Computed values

compound; symmetry; case; method; remark; result
In5PdZr; P4/mmm; Ni_{Pd}, 1 in 4; BEEF-vdW; -; density of states within about 0.4 eV of the Fermi energy 0.540 states/eV per atom
Ru; R-3m; -; DFT-LDA; -; density of states within about 0.4 eV of the Fermi energy 0.891 states/eV per atom
RhCu2Zn5; C2/m; neutral Rh-on-Zn antisite (next to 4 Cu, 2 Rh and 6 Zn), 32-atom cell; HSE12; -; density of states within about 0.4 eV of the Fermi energy 0.213 states/eV per atom
Au5SiSb; P4/mmm; Ga_{Au} (12-fold site), 1 in 20; r2SCAN meta-GGA; -; density of states within about 0.4 eV of the Fermi energy 0.303 states/eV per atom
LaNi6Si4; P-6m2; neutral Ni vacancy (12-fold site), 33-atom cell; HISS; -; density of states within about 0.4 eV of the Fermi energy 0.404 states/eV per atom
ZrAuGaSn; Pmmm; -; HSE06 hybrid DFT; -; density of states within about 0.4 eV of the Fermi energy 0.362 states/eV per atom
BaSi2; R-3m; Sr_{Ba}, 1 in 8; HSE06 hybrid DFT; -; density of states within about 0.4 eV of the Fermi energy 0.203 states/eV per atom
ZrHfCN; P3m1; V_{N}^{×} (next to 6 Zr), 32-atom cell; r2SCAN meta-GGA; -; density of states within about 0.4 eV of the Fermi energy 0.259 states/eV per atom
Nb5Se4; I4/m; Pb substituting for Nb (7-fold site), 1 in 15; DFT (PBEsol); -; density of states within about 0.4 eV of the Fermi energy 0.534 states/eV per atom
Al6FeGe2; P31m; Si_{Ge}, 1 in 12; HSE06 hybrid DFT; doubtful: the cells may differ in a second way, such as a distortion that only some of them made, so their differences needn't come from the stated change; density of states within about 0.4 eV of the Fermi energy 0.190 states/eV per atom
V3S4; P63/m; Mo substituting for V, 1 in 12; DFT (PBEsol); -; density of states within about 0.4 eV of the Fermi energy 0.523 states/eV per atom
InCu4Tb; F-43m; Zn_{Cu}, 1 in 16; HSE06 hybrid DFT; -; "density of states within about 0.4 eV of the Fermi energy 0.192 states/eV per atom; spin polarisation near the Fermi level 44.35 %; net spin magnetisation per cell 24.68 μ_B; maximum local spin moment 6.093 μ_B"
Al3Zn9Mo2; P-3m1; -; r2SCAN meta-GGA; -; density of states within about 0.4 eV of the Fermi energy 0.261 states/eV per atom
MnP-type PtSi; -; In_{Pt}, 1 in 16; r2SCAN+SOC; -; density of states within about 0.4 eV of the Fermi energy 0.266 states/eV per atom
Mo5W7; Cmmm; Mo_{W}^{×} (site 2 of 3), 24-atom cell; r2SCAN+SOC; -; density of states within about 0.4 eV of the Fermi energy 0.505 states/eV per atom
HgSn5Se6; C2/m; V_{Se}^{×} (site 1 of 2), 36-atom cell; r2SCAN meta-GGA; -; density of states within about 0.4 eV of the Fermi energy 0.183 states/eV per atom
Sn3Ti5; P63/mcm; -; HISS; -; density of states within about 0.4 eV of the Fermi energy 0.448 states/eV per atom
YScPd; Pnma; Au substituting for Pd, 1 in 8; r2SCAN+rVV10; -; density of states within about 0.4 eV of the Fermi energy 1.002 states/eV per atom
Mg3Y3AgZn2; P31m; neutral Zn-on-Y antisite, 27-atom cell; DFT (PBEsol); -; density of states within about 0.4 eV of the Fermi energy 0.776 states/eV per atom
Mo3TaSe8; Pm; -; vdW-DF3-opt1; doubtful: the average over energy may be far from the value at the Fermi level itself, and can even change the other way; density of states within about 0.4 eV of the Fermi energy 0.343 states/eV per atom
AgAu5; P-6m2; -; DFT-LDA; doubtful; density of states within about 0.4 eV of the Fermi energy 0.297 states/eV per atom
Nb5Mo; P4/mmm; -; vdW-DF-cx; -; density of states within about 0.4 eV of the Fermi energy 1.211 states/eV per atom
In2BiSe2S2; Imma; -; DFT-LDA; -; density of states within about 0.4 eV of the Fermi energy 0.244 states/eV per atom
SnZn3Pt4Ca2; P-4m2; In_{Zn} (5-fold site), 1 in 12; DFT (PBEsol); -; density of states within about 0.4 eV of the Fermi energy 0.363 states/eV per atom
ordered W0.875Mo0.125; Im-3m; V_{Mo}^{×}, 32-atom cell; HSE06 hybrid DFT; -; density of states within about 0.4 eV of the Fermi energy 0.351 states/eV per atom
V6MnIn; Pm-3; -; HISS; -; density of states within about 0.4 eV of the Fermi energy 0.715 states/eV per atom
Zr2Pt3PdSi4; P-4m2; -; vdW-DF3-opt2; -; density of states within about 0.4 eV of the Fermi energy 0.422 states/eV per atom
Pd3Te8; R-3; Pd_{Te}^{×} (4-fold site), 33-atom cell; r2SCAN+SOC; -; density of states within about 0.4 eV of the Fermi energy 0.533 states/eV per atom
Cu3Au-type PbPt3; -; -; DFT (PBEsol); -; "density of states within about 0.4 eV of the Fermi energy 0.343 states/eV per atom; G_VRH 52.63 GPa; isotropic Young's modulus in the Voigt–Reuss–Hill (VRH) scheme 145.4 GPa; elastic constant C11 255.3 GPa; elastic constant C12 179.0 GPa; elastic constant C44 65.32 GPa"
SnAu2Ba2As; P-6m2; Ga_{As}, 1 in 4; HSE06 hybrid DFT; -; density of states within about 0.4 eV of the Fermi energy 0.453 states/eV per atom
LaZrPd6; P4/mmm; -; OFR2; -; density of states within about 0.4 eV of the Fermi energy 0.214 states/eV per atom
Pt2Ni3Cu5; P-6m2; Au substituting for Pt, 25% Au; v2-sregTM; -; "density of states within about 0.4 eV of the Fermi energy 0.933 states/eV per atom; maximum local spin moment 0.242 μ_B"